DFT results

Ba2MgAu3Bi4 [No. 115] by r²SCAN+rVV10 -> cell volume per atom 29.0 Å^3/atom